Compound; Case; Theory; Remark; Segregation energy at the most favorable segregation site, referenced to the lowest-energy bulk Mo site (negative means segregation is favorable) [eV]
C at the Σ7 (321)[-111] symmetric tilt grain boundary in bcc Mo; 1.08 solute atoms per nm²; RPBE; the same calculation in r2SCAN missed its lab check; -1.62